DFT results

Q: What does r²SCAN+rVV10 give for the reaction C(CH3)3* → H* + CH2C(CH3)2(g) (β-hydride elimination; the group's β H atom goes to a surface Ge atom that is two bonds from its site) at the two atoms of one dimer (Ge-C(CH3)3 and Ge-H) on Ge-terminated Si(001)-(2×1), clean apart from the reaction site, with Ge as the top atomic layer (2.36 nm² cell)?
A: The TS distance between the H and Ge atoms that become bonded is 1.62 Å, the transition-state interatomic distance of the C–H bond broken in the reaction is 1.88 Å, the TS bond length of the shorter of the two Ge–C bonds that are cleaved is 2.34 Å, the R(Ge-C) in the transition-state geometry, longer of the two bonds broken is 3.06 Å and the lower bound on the imaginary mode frequency at the first-order saddle point is 579 1/cm.

Task: estimate the r²SCAN+rVV10 result for the reaction SiH2* → SiH* + H* (decomposition of an adsorbed fragment; the group's H moves to a surface Ge atom that is two bonds from its site) bridging the two atoms of one dimer (Ge and Ge) on otherwise clean 2×1-reconstructed Ge(001) under an in-plane strain of +1.5% (2.64 nm² cell).
Answer: TS distance between the H and Ge atoms that become bonded 1.72 Å, transition-state interatomic distance of the Si–H bond broken in the reaction 2.11 Å and lower bound on the imaginary mode frequency at the first-order saddle point 816 1/cm